DFT results

We ran r2SCAN+rVV10 on the reaction Cl* + H* → HCl(g) (recombinative desorption) at the two atoms of one dimer (Si-Cl and Sn-H) on Si(001)-(2×1), bare except at the reaction site (2.36 nm² cell) and found that its ZPVE correction to the activation barrier is -0.08 eV and its zero-point energy correction to the reaction energy to the separated products is -0.05 eV.
When the reactant complex of the gas-phase ligand exchange MoO2Br2 + Al(CH3)3 → MoO2(CH3)Br + Al(CH3)2Br (singlet) is calculated with ωB97M-V//ωB97X-D3(BJ) (remark: not checked against measurements), the relative enthalpy at 298 K (vs. separated reactants) is -41.3 kJ mol⁻¹.
We ran transition-state theory on optB88-vdW//r2SCAN+rVV10 on the reaction BuCCH → C6H9* + H* (by C-H scission, opening one of the surface's Si-O bonds; BuCCH = 1-hexyne) on methyl-functionalized amorphous SiO2 (model of SiOCH) with 2.8 Si-CH3/nm² and 1.4 OH/nm² (1.45 nm² cell, gas at 10 Pa) (remark: r2SCAN+rVV10 missed its lab check on sticking probabilities; one patch of a glass that a learned potential made; the product can fall back, so it assumes a further step that takes 1 s; the slab may have a lower form; with estimated vibrations) and found that its lg(r_net / s⁻¹) per site, competing pathways excluded, T = 150 °C is -18.9, its lg(r_net / s⁻¹) per site, competing pathways excluded, T = 250 °C is -15.5, its lg(r_net / s⁻¹) per site, competing pathways excluded, T = 350 °C is -13.1 and its lg(r_net / s⁻¹) per site, competing pathways excluded, T = 450 °C is -12.1.
We ran r2SCAN + T-matrix and Boltzmann transport on In-site Y (YIn) in ZnInGaO4 in R3m (ordered model, neutral, 1e20 defects/cm³) (remark: this method missed its lab check; the real, disordered material conducts heat much less well) and found that its average defect scattering rate of 0.5 THz phonons from the force-constant difference alone is 0.0016 ns⁻¹, its average defect scattering rate of 1 THz phonons from the force-constant difference alone is 0.024 ns⁻¹, its average defect scattering rate of 1.5 THz phonons from the force-constant difference alone is 0.12 ns⁻¹, its average defect scattering rate of 2 THz phonons from the force-constant difference alone is 2.6 ns⁻¹, its average defect scattering rate of 3 THz phonons from the force-constant difference alone is 13 ns⁻¹ and its average defect scattering rate of 4 THz phonons from the force-constant difference alone is 13 ns⁻¹.
When an N atom (bonded to 2 H and N, and to Rh of the surface; one of 2 alike) of intact adsorbed N2H4 on clean Rh(111) surface (coverage 1.01 per nm²) is calculated with PBEsol ΔSCF on r2SCAN+rVV10 geometries, the binding energy Eb of the nitrogen 1s level with respect to the Fermi energy after calibration to one experimental line is 401.10 eV.
When (2,4-dimethylpentadienyl)(ethylcyclopentadienyl)ruthenium adsorbed on a full inhibitor layer of acetic acid (bound by AcOH + NH2* → C2H3O2* + NH3; 4.3 per nm²) on a-Si3N4 with an areal density of 4.3 per nm² for NH2 and 4.3 per nm² for NH (1.16 nm² cell) is calculated with ωB97M-V//r2SCAN+rVV10 (remark: not checked against measurements; one patch of a glass that a learned potential made; the slab has a lower form), the E_ads of the molecule (negative = bound) is -1.11 eV.
We ran RPBE//rev-vdW-DF2 on CH3CHCH2* dissociation to CH3CHCH* + H* at the (110) surface of molybdenum and found that its activation energy (Ea) relative to the adsorbed reactant state is 0.43 eV and its ETS relative to the gas-phase reactant is -0.29 eV.
We ran PBE0-D3(BJ) on gaseous HfCl4(OH2) and found that its smallest Hf-Cl interatomic distance, central atom to ligand is 2.318 angstrom, its longest Hf–Cl coordination distance at the Hf center is 2.354 angstrom, its Hf-L bond length (L bound through O) is 2.346 angstrom, its IAO partial charge of the central Hf atom is 1.24 e and its Bader partial charge on the Hf centre is 2.49 e.
We ran ωB97X-D3(BJ) on the gas-phase MoO2F2 + SiHCl3 silylation product complex before separation into MoO2(SiCl3)F and HF (singlet) and found that its H–F distance (bond formed in the reaction) is 0.95 angstrom and its Mayer bond order (MBO) of the H–F bond created during the reaction is 0.87.
We ran HSE06 ΔSCF on r2SCAN+rVV10 geometries on hydroxylated monoclinic ZrO2(001), with 7.5 bridging OH per nm² (remark: its lab check passed, but had no case like this; its calibration, in a metal, may not carry over) and found that its interior Zr 3d5/2 XPS peak position (ca. 5 Å deep) on a vacuum-referenced binding-energy scale calibrated with one measured line is 186.68 eV.
When a C vacancy neighboring Si-site B (VC–BSi) in 4H-SiC (on the hexagonal site of C and the quasi-cubic site of Si, net spin 0 μB at charge +1 and 1 μB at charge 0, in a metastable form at charge +1) is calculated with DFT-r2SCAN (remark: such values missed their lab check), the 0 K emission peak width (FWHM) for capture of a CBM electron by the +1 charge state is 0.33 eV and the photoluminescence linewidth at 0 K for recombination of a valence-band hole with the defect in charge state 0 is 0.38 eV.
When the gas-phase dissociative ionization e⁻ + BMe2(OEt) → BMe(OEt) + CH3⁺ + 2 e⁻ is calculated with ωB97M-V//ωB97X-D3(BJ) (remark: not checked against measurements), the thermochemical threshold at 0 K is 14.18 eV.
When the reaction [C5H6O2]H* + HfCp(NMe2)3 → [C5H6O2]Hf(C5H5)(NMe2)2* + HNMe2 (HfCp(NMe2)3 = (cyclopentadienyl)tris(dimethylamido)hafnium) at a full inhibitor layer of acetylacetone (enol) (bound by Hacac → C5H7O2* + ½ H2; 2.5 per nm²) on clean Ru(0001) surface (1.57 nm² cell, gas at 10 Pa) is calculated with transition-state theory on optB88-vdW//r2SCAN+rVV10 (remark: not checked against measurements; with estimated vibrations), the kB T² d ln k/dT for the reaction from the adsorbed state at 250 °C is 0.67 eV, the log10 of the rate constant from the adsorbed state in s⁻¹ at 250 °C is 1.9, the lg(k_rev/s⁻¹), T = 250 °C is 4.2 and the log10 of the fraction of impinging molecules that react at 250 °C is -6.7.
We ran DFT-r2SCAN on interstitial H paired with interstitial N in Al in Fm-3m (108-site supercell, 2.30 Å apart, sharing 2 host neighbours, H beside 4 Al, N beside 4 Al) (remark: not checked against measurements) and found that its binding energy of the complex (positive if association is favoured) is 0.176 eV.
We ran r2SCAN+rVV10 on a free-standing (-101) film of 8 cation layers cut from monoclinic (P21/c) HfO2 (with 3 × (O replaced by 2 F) on each face per 35 Å² cell) (remark: not checked against measurements) and found that its cation interlayer distance d_1,2, counted from the surface and averaged over the two sides of the slab is 2.155 angstrom, its cation interlayer distance d_2,3, counted from the surface and averaged over the two sides of the slab is 2.016 angstrom, its cation interlayer distance d_3,4, counted from the surface and averaged over the two sides of the slab is 1.954 angstrom and its cation interlayer distance d_4,5, counted from the surface and averaged over the two sides of the slab is 1.955 angstrom.
When Re on Se's site in free-standing monolayer 2H-WSe2 is calculated with r2SCAN+rVV10, the lowest-energy charge state for a mid-gap Fermi level is 0.00 e.
We ran B2GP-PLYP-D3(BJ)//ωB97X-D3(BJ) on the gas-phase dissociative electron attachment e⁻ + Sb(OMe)3 → Sb(OMe)2 + OCH3⁻ (remark: not checked against measurements) and found that its thermochemical threshold at 0 K is 1.75 eV.
When gaseous Ru(acac) (name: (acetylacetonato)ruthenium) is calculated with binary-encounter-Bethe (BEB) theory on Hartree-Fock orbitals with an ωB97M-V threshold (remark: not checked against measurements; Hartree-Fock's electronic state may differ from DFT's; a ground state's spin is unsure), the maximum total EI cross section is 20.9 Å² and the electron kinetic energy at the ionisation cross-section peak (E_peak) is 79 eV.
We ran DFT-r2SCAN on the nonpolar orthorhombic Pbcn polymorph of HfO2 at an Ti cation fraction of 6.25% (clamped to the polar phase's (111) plane at +2% biaxial strain, in its own lowest orientation, one quasi-random Hf30Ti2O64 cell) (remark: not checked against measurements) and found that its shortest cell edge in the pseudocubic setting is 4.982 angstrom, its middle pseudocubic lattice parameter is 5.168 angstrom and its longest pseudocubic lattice parameter is 5.558 angstrom.
When a near-interface O vacancy in Al2O3/4H-SiC(0001) (5.9 Å into the amorphous Al2O3 from interface 1, the Si face, (0001), of 4H-SiC against Al2O3, at a site bonded to 3 Al) is calculated with DFT-r2SCAN (remark: one site in one model; includes a wider rearrangement of the stack; not converged with the cell's size; a lower structure may be missing; the same calculation in HSE06 missed its lab check), the effective Hubbard correlation energy U of the defect at charge +1 is -0.45 eV.
We ran rev-vdW-DF2 on r2SCAN+rVV10 geometries on the reaction Si-CH3 + NH3 → Si-NH2 + CH4 of one molecule with one Si-CH3 bond in organosilicate glass (SiCOH) with one methyl group to three Si (modelled as Si30C10O55H30) (at one 1.83 Å bond picked as typical, with the attacked Si bonded to 3 O and 1 C, and the leaving C to 3 H and 1 Si at angles of 109°, 111° and 112° to the bond) (remark: barely checked against measurements; the glass is a bond-switching model; probably about 0.2 eV too low, to judge by coupled cluster on molecules) and found that its transition-state energy relative to the gas-phase molecule and pristine glass is 2.11 eV and its energy barrier relative to the most stable pre-reaction complex at the bond is 2.48 eV.
When Pd at a substitutional site (PdSi) in diamond cubic Si (charge -1, spin 1/2, about C1 symmetry, nucleus: Si with 3 Si at 2.34 to 2.38 Å and 1 Pd at 2.36 Å, 2.36 Å from the atom with the most spin) is calculated with DFT-HSE06 (remark: not the lowest state that a search found; the ground state is unsure; rough, as it's sensitive to the k-mesh; the isotropic part lacks core polarization), the ²⁹Si isotropic hyperfine coupling constant is -130 MHz and the axial component b of the ²⁹Si hyperfine tensor (A∥ = a + 2b) is -17.0 MHz.
We ran PBEsol + defect scattering theory on Cl on Si's site in Ni2Si in Pnma (remark: not checked against measurements) and found that its average residual resistivity per at.% over crystal directions, dilute limit is 29.3 μΩ cm per at.%.
We ran DD-RSH-CAM on S-site P (PS) in 3R-MoS2 (on the 3a site with 3 Mo neighbours at a mean 2.40 Å) (remark: this method missed its lab check) and found that its most positive thermodynamically stable charge state is 0.00 e and its lowest thermodynamically stable charge state is -1 e.
When an isolated pair of neutral Ar and Sn atoms (lowest electronic state found, head-on collision, by centre-of-mass energy) is calculated with scalar-relativistic LDA (remark: not checked against measurements), the r_min(E = 1 eV) is 2.218 angstrom, the r_min(E = 3 eV) is 1.989 angstrom, the r_min(E = 10 eV) is 1.700 angstrom, the r_min(E = 30 eV) is 1.421 angstrom, the r_min(E = 100 eV) is 1.102 angstrom and the r_min(E = 300 eV) is 0.830 angstrom.
When the reaction Ru(chd)(CO)3 → Ru(chd)(CO)2* + CO (Ru(chd)(CO)3 = tricarbonyl(1,3-cyclohexadiene)ruthenium) on amorphous Al2O3 with 7.2 OH per nm² (1.11 nm² cell, gas at 10 Pa) is calculated with transition-state theory on HSE06-D3(BJ)//r2SCAN+rVV10 (remark: r2SCAN+rVV10 missed its lab check on sticking probabilities; one patch of a glass that a learned potential made; other bonds change too; the slab has a lower form), the lg(r_net / s⁻¹) per site, competing pathways excluded, T = 150 °C is -9.1, the lg(r_net / s⁻¹) per site, competing pathways excluded, T = 250 °C is -7.6, the lg(r_net / s⁻¹) per site, competing pathways excluded, T = 350 °C is -6.5 and the lg(r_net / s⁻¹) per site, competing pathways excluded, T = 450 °C is -5.7.
We ran harmonic transition-state theory on optB88-vdW//rev-vdW-DF2 on the surface step MoBr4* + SiCl3* → MoBr3* + SiBrCl3* on the silicon-terminated (112) face of tetragonal MoSi2 (remark: the same calculation in rev-vdW-DF2 missed its lab check on barriers; close to its periodic image, so may depend on the cell's size; further bonds break past the saddle) and found that its log10 of the forward rate constant in site⁻¹ s⁻¹ at 200 °C and unit coverages is -2.7, its log10 of the forward rate constant in site⁻¹ s⁻¹ at 300 °C and unit coverages is -0.1, its log10 of the forward rate constant in site⁻¹ s⁻¹ at 400 °C and unit coverages is 1.8 and its log10 of the reverse reaction rate per site in s⁻¹ at unit coverages and 300 °C is -3.0.
When cubic SiC (3C, F-43m) with 6.25% of the silicon atoms replaced by antimony (3.0×10²¹ cm⁻³) (periodic array of neutral dopants, at the undoped r2SCAN lattice, no spin-orbit coupling) is calculated with DFT-r2SCAN (remark: the same calculation in HSE06 missed its lab check), the calculated electron-induced band gap change in the pristine host (jellium model, equal carrier density) is -0.027 eV, the electron effective mass from the plasma frequency (undoped host in jellium, same n) is 0.411 m0 and the unscreened Drude plasma energy with the dopants replaced by jellium at the same free-electron density is 3.18 eV.
When zinc blende ZnO doped with 4.17% Be on the cation sites (stress-free, one quasi-random Zn46Be2O48 cell) is calculated with DFT-r2SCAN (remark: not checked against measurements), the energy relative to the wurtzite-type (B4) structure is 16.2 meV per formula unit.
We ran r2SCAN+rVV10 on h-BN-like GaN with 33.3% Dy substitution on the cation sublattice, layers constrained to be planar (stress-free, one quasi-random Ga32Dy16N48 cell) and found that its average Bader charge per Ga atom is 1.62 e, its average Bader charge per Dy atom is 1.90 e and its average Bader charge per N atom is -1.72 e.
We ran DFT-HSE06 on L12 Pt3Zn in Pm-3m (r2SCAN structure) and found that its ⟨vF⟩ is 7.56 ×10⁵ m/s.
We ran DFT-PBEsol on wurtzite ZnO with Mg on 33.3% of the cation sites ((0001) film at +1% biaxial strain, one quasi-random Zn32Mg16O48 cell) (remark: not checked against measurements) and found that its unit-cell parameter a is 3.277 angstrom and its unit-cell parameter c is 5.121 angstrom.